Calculated properties

Compound & Symmetry & System & Theory & Remark & Result \\
\hline
Ba2MgAu3Ge4 & P-4m2 & - & DFT (PBEsol) & - & near-Fermi-level density of states (DOS, window half-width ≈ 0.4 eV) 0.370 states/eV per atom \\
tetragonal Al1 Cu2 Pt1 & #123 & Al_{Pt}^0 defect, 32-atom supercell, elemental reference states & vdW-DF3-opt2 & doubtful: it includes the strain energy of another functional's geometry & energy of formation 1.5 eV \\
Cu1 Mg4 Zn1 & - & (100) slab, approx. thickness 13 Å, Ca instead of the outermost Mg & hybrid DFT (HSE06) & - & near-Fermi-level density of states (DOS, window half-width ≈ 0.2 eV) 0.457 states/eV per atom \\
monoclinic Al7 Co5 Pt2 & #10 & - & SevenNet-l3i5 (machine-learned potential) & - & formation enthalpy -0.7 eV/atom \\
Na2CdGeSe4 & I-4 & Sb substituting for Ge, 1 in 4 & hybrid DFT (HSE06) & - & substitution energy E_sub 1.3 eV \\
trigonal Cr1 Mo1 W1 & #156 & - & PET-OMat-S (machine-learned potential) & - & formation enthalpy 0.1 eV/atom \\
trigonal As2 Hf1 Ni2 & #164 & Co_{Ni} defect, on 1 of 12 sublattice sites & DFT (PBEsol) & - & substitution energy E_sub 0.3 eV \\
Ba2As & Pnma & Ge substituting for As, 1 in 8 & DFT (PBEsol) & - & near-Fermi-level density of states (DOS, window half-width ≈ 0.4 eV) 0.837 states/eV per atom \\
Ba1 Co2 Si2 & - & (101) slab, thickness: approx. 11 Å, indexing: ordered cell, substitution: Pb for outermost Si & BEEF-vdW & - & theoretical band gap E_g 0.0 eV \\
trigonal ordered Mg0.5Hg0.25Zn0.25Te & #156 & - & DFT (r2SCAN) & - & lattice parameter a 4.523 angstrom; unit cell dimension c 14.86 angstrom; ρ_calc 5.203 g/cm^3; mean nearest-neighbour (NN) spacing 2.751 angstrom; closest atom–atom distance 2.664 angstrom \\
RbBeI3 & C2/m & (001) surface, 12.0 Å film & hybrid DFT (HSE06) & - & valence band maximum below the vacuum level 6.4 eV \\
K1 Na2 Sb1 & - & (110) slab, approx. thickness 8 Å, Li instead of the outermost Na & hybrid DFT (HSE06) & - & valence band maximum below the vacuum level 3.7 eV \\
SrHOBr & P63mc & - & r2SCAN+D3(BJ) & - & direction-averaged hole mass m_h (harmonic mean) 1.365 m_0 \\
Ag9Cu & C2/m & - & DFT (r2SCAN) & - & cell volume per atom 17 Å3/atom \\
RuCo2Rh3Al6 & Pmm2 & - & DFT (r2SCAN) & - & bulk modulus 210 GPa \\
tetragonal Ag1 Au1 Hf1 & #123 & (110) slab, 7.5 Å thin film & vdW-DF & - & work function 4.1 eV \\
rhombohedral O9 Sc4 Sr3 & #146 & - & RS-DDH & - & theoretical maximum bandgap in the neighbourhood of the Fermi energy 5.795 eV; theoretical E_gap (HOMO-LUMO) 5.795 eV \\
orthorhombic Ge2 Mo1 Pt2 Si1 & #26 & V_{Ge}^0 defect (next to 2 Ge, 1 Mo and 5 Pt), cell size N_atoms = 24 & DFT (PBEsol) & - & near-Fermi-level density of states (DOS, window half-width ≈ 0.4 eV) 0.336 states/eV per atom \\
TiPtS4 & P-3m1 & Ga substituting for Pt, 1 in 6 & r2SCAN+D3(BJ) & - & theoretical E_gap (HOMO-LUMO) 0.000 eV \\
SrLa2Cu6 & - & (10-10) film, about 13 Å thick ({11-20} on the underlying hexagonal axes), with Li for the outermost Cu & hybrid DFT (HSE06) & - & net magnetic moment μ 0.1 Bohr magnetons per atom \\
rhombohedral As3 Ga7 P2 Sb2 & #160 & - & SevenNet-0 (machine-learned potential) & - & C44 18.09 GPa; Poisson's ratio ν_H in the Hill approximation 0.318; Vickers hardness (empirical model) 3.340 GPa \\
tetragonal Au1 Fe2 Pd3 & #123 & - & PBEsol+DMFT & - & largest lasting magnetic moment of any d shell in the paramagnetic regime 2.853 μ_B; highest instantaneous on-site magnetic moment of the d electrons 2.981 μ_B \\
monoclinic Ca1 Co9 Mg2 & #12 & Ag_{Mg} defect, on 1 of 6 sublattice sites & DFT (PBEsol) & - & substitution energy E_sub 0.8 eV \\
Ca2 O4 V1 & - & (010) slab, thickness: approx. 14 Å, indexing: ordered cell, substitution: Pb for outermost Ca & BEEF-vdW & - & near-Fermi-level density of states (DOS, window half-width ≈ 0.2 eV) 0.244 states/eV per atom; degree of spin polarisation around E_F 87.81 %; largest local spin magnetic moment μ_spin 0.950 μ_B \\